Simulation summary

Ba6Sr2Pd in Fm-3m / r2SCAN / average Bader charge of Ba 0.58 e / average Bader charge of Sr -0.81 e / average Bader charge of Pd -1.87 e
lutetium(III) iodide (LuI3) in R-3 / r2SCAN+rVV10 / average Bader charge of Lu 1.92 e / average Bader charge of I -0.64 e
NpBaRb2O5 in Immm / r2SCAN+U / average Bader charge of Rb 0.84 e / average Bader charge of Ba 1.62 e / average Bader charge of Np 2.75 e / average Bader charge of O -1.21 e
LaRaCl4 in C2/c / r2SCAN+rVV10 / average Bader charge of Ra 1.65 e / average Bader charge of La 1.55 e / average Bader charge of Cl -0.80 e
Np2O5Cl4 in P-1 / r2SCAN+rVV10 / average Bader charge of Np 2.86 e / average Bader charge of O -0.78 e / average Bader charge of Cl -0.46 e
Ag(C8H6ON4S)(PF6) in Cm / r2SCAN+rVV10 / average Bader charge of S 1.38 e / average Bader charge of F -0.83 e
SnInPd4 in C2/m / r2SCAN / average Bader charge of Pd -0.38 e / average Bader charge of In 0.78 e / average Bader charge of Sn 0.73 e
C23H29O4P in P1 / r2SCAN+rVV10 / average Bader charge of C 0.02 e / average Bader charge of H 0.05 e / average Bader charge of P 3.45 e / average Bader charge of O -1.32 e
Na2Cr2TiTe6 in C2/m / r2SCAN+rVV10 / average Bader charge of Na 0.84 e / average Bader charge of Cr 1.03 e / average Bader charge of Ti 1.56 e / average Bader charge of Te -0.89 e
MnLiTeO6 in P312 / r2SCAN / average Bader charge of Li 0.92 e / average Bader charge of Mn 2.03 e / average Bader charge of Te 3.40 e / average Bader charge of O -1.06 e
IrRu2Ba3O9 in R-3m / r2SCAN / average Bader charge of Ba 1.63 e / average Bader charge of Ru 1.79 e / average Bader charge of Ir 1.53 e / average Bader charge of O -1.11 e
Li2CaIn in Fm-3m / r2SCAN / average Bader charge of Li 0.83 e / average Bader charge of Ca 1.24 e / average Bader charge of In -2.91 e
Al9Mn2Ba in P6/mmm / r2SCAN / average Bader charge of Ba 1.18 e / average Bader charge of Mn -4.34 e / average Bader charge of Al 0.83 e
Ru4InSn6 in I-42m / r2SCAN / average Bader charge of Ru -0.74 e / average Bader charge of In 0.45 e / average Bader charge of Sn 0.42 e
In6YLa5 in Immm / r2SCAN / average Bader charge of La 1.17 e / average Bader charge of Y 1.46 e / average Bader charge of In -1.22 e
tetragonal BiOCl in P4/nmm / r2SCAN+rVV10 / average Bader charge of Bi 1.94 e / average Bader charge of O -1.24 e / average Bader charge of Cl -0.70 e
AuAgLa in P-6m2 / r2SCAN / average Bader charge of La 1.58 e / average Bader charge of Ag -0.52 e / average Bader charge of Au -1.06 e
LaMgNiGa2 in Imm2 / r2SCAN / average Bader charge of La 1.45 e / average Bader charge of Mg 1.46 e / average Bader charge of Ni -1.24 e / average Bader charge of Ga -0.84 e
pyrochlore Rh2Lu2O7 / r2SCAN / average Bader charge of Lu 2.24 e / average Bader charge of Rh 1.67 e / average Bader charge of O -1.12 e
Th2CeBa3As6 in C2/m / r2SCAN+rVV10 / average Bader charge of Ba 1.32 e / average Bader charge of Ce 1.69 e / average Bader charge of Th 2.02 e / average Bader charge of As -1.61 e
In2MgCa2 in C2/m / r2SCAN / average Bader charge of Ca 1.35 e / average Bader charge of Mg 1.23 e / average Bader charge of In -1.96 e
Np2HgCl6 in C2/m / r2SCAN+rVV10 / average Bader charge of Hg 0.02 e / average Bader charge of Np 2.09 e / average Bader charge of Cl -0.70 e
ordered Ba0.5Ca0.5Ag5 in Pmmm / r2SCAN / average Bader charge of Ba 1.30 e / average Bader charge of Ca 1.47 e / average Bader charge of Ag -0.28 e
Al3Ni12Fe in P4/mmm / r2SCAN / average Bader charge of Fe 0.53 e / average Bader charge of Ni -0.56 e / average Bader charge of Al 2.04 e
Y4NiAl in P21/m / r2SCAN / average Bader charge of Y 1.19 e / average Bader charge of Ni -2.48 e / average Bader charge of Al -2.28 e
ZnTl3Rb3Cl8 in R-3m / r2SCAN+rVV10 / average Bader charge of Rb 0.86 e / average Bader charge of Tl 0.73 e / average Bader charge of Zn 1.24 e / average Bader charge of Cl -0.75 e
InCuNiNb in F-43m / r2SCAN / average Bader charge of Nb 1.03 e / average Bader charge of Ni -0.68 e / average Bader charge of Cu -0.47 e / average Bader charge of In 0.12 e
Al2Pd9Te in P4/mmm / r2SCAN / average Bader charge of Pd -0.42 e / average Bader charge of Al 1.72 e / average Bader charge of Te 0.37 e
SnZrO3 in R-3 / r2SCAN+rVV10 / average Bader charge of Zr 2.64 e / average Bader charge of Sn 1.40 e / average Bader charge of O -1.35 e
RbAuH2 in I4/mcm / r2SCAN / average Bader charge of Rb 0.83 e / average Bader charge of Au -0.23 e / average Bader charge of H -0.30 e
CuCo3(PO4)4 in Pm / r2SCAN+U / average Bader charge of Cu 1.40 e / average Bader charge of Co 1.79 e / average Bader charge of P 3.87 e / average Bader charge of O -1.39 e
Al2Ir2NiTi2Mg in P-4m2 / r2SCAN / average Bader charge of Mg 1.56 e / average Bader charge of Ti 1.39 e / average Bader charge of Ni -0.55 e / average Bader charge of Ir -3.59 e / average Bader charge of Al 1.70 e